{"compound": "orthorhombic HfZrO4", "space_group": "Cmmm, no. 65", "system": "P substituting for O, site 4g, first coordination shell of 1 Hf and 2 Zr, d_avg = 2.10 Å", "method": "HSE06", "P–O nearest-neighbour bond length for charge +5 [Å]": 1.57, "off-centre displacement of the P atom at charge +5 [Å]": 1.74, "P–O nearest-neighbour bond length for charge +3 [Å]": 1.64, "off-centre displacement of the P atom at charge +3 [Å]": 1.66, "P–Hf nearest-neighbour bond length for charge -1 [Å]": 2.43, "off-centre displacement of the P atom at charge -1 [Å]": 0.78}